DFT results

When cubic Co3Ag3Sb4 (I-43d) is calculated with r2SCAN+rVV10, the calculated density is 8.59 g/cm^3, the decomposition energy ΔEd (compound minus competing phases) is 337 meV/atom, the cohesion energy is 3.31 eV/atom and the electronic DOS g(EF) is 0.73 per eV per atom. In experiments on GeTe (R3m), the density is 6.14 g/cm³ and the cohesive energy is 589 kJ/mol, or 3.05 eV per atom (heats of formation). When α-GeTe (non-spin-polarized) is calculated with r2SCAN+rVV10, the calculated density is 6.12 g/cm^3 and the cohesion energy is 3.33 eV/atom.